## Hf4ZrN5 (space group R-3m), at 10 GPa
r²SCAN results
density of states within about 0.2 eV of the Fermi level: 0.306 states/eV per atom

## B1 scandium monosulfide
LDA results
density of states within about 0.2 eV of the Fermi level: 0.479 states/eV per atom
mean Fermi velocity: 7.830 10⁵ m/s
shear modulus (Hill average): 66.22 GPa
Young's modulus (Hill average): 168.6 GPa
elastic constant C11: 304.6 GPa
elastic constant C12: 33.42 GPa

## Ti2Fe4SnC (space group #123), under 4 GPa pressure
PBEsol results
remark: doubtful
density of states within about 0.2 eV of the Fermi level: 0.291 states/eV per atom

## TiZrS3O (space group #38)
PBE results
remark: doubtful
density of states within about 0.2 eV of the Fermi level: 0.071 states/eV per atom

## Pd2Ir2GeSi (space group #187)
PBE results
density of states within about 0.2 eV of the Fermi level: 0.501 states/eV per atom

## HfTi2Fe (space group #123)
WC results
density of states within about 0.2 eV of the Fermi level: 1.044 states/eV per atom
mean Fermi velocity: 3.036 10⁵ m/s

## LiAg7 (space group #225)
r²SCAN results
density of states within about 0.2 eV of the Fermi level: 0.279 states/eV per atom
shear modulus (Hill average): 33.18 GPa
Young's modulus (Hill average): 88.83 GPa
elastic constant C11: 115.6 GPa
elastic constant C12: 79.73 GPa
elastic constant C44: 50.02 GPa

## HfTaZr2Si4 (space group #47)
PBEsol results
density of states within about 0.2 eV of the Fermi level: 0.510 states/eV per atom